DFT results

Task: estimate the HSE06-D3(BJ)//r²SCAN+rVV10 result for the reaction C2H5* → C2H5(g) (desorption of a radical) at a surface As atom on otherwise clean AlAs(001)-c(4×4)β (a neighbouring As bears nothing, the dimer is the middle one of its block, 1.28 nm² cell) (remark: not checked against measurements).
Answer: ΔE$_{des}$ 1.32 eV

Task: estimate the rev-vdW-DF2//r²SCAN+rVV10 result for the reaction C2H5* → C2H5(g) (desorption of a radical) at a surface As adatom on otherwise clean InAs(111)B-2×2 (nothing adsorbed on one neighboring As, simulation cell of 1.92 nm²) (remark: not checked against measurements).
Answer: ΔE$_{des}$ 0.94 eV

Task: estimate the HSE06-D3(BJ)//r²SCAN+rVV10 result for the reaction C2H5* → C2H5(g) (desorption of a radical) at a surface Ga atom on otherwise unpassivated GaP(110) surface (nothing adsorbed on one neighboring P, simulation cell of 1.25 nm²) (remark: not checked against measurements).
Answer: ΔE$_{des}$ 1.16 eV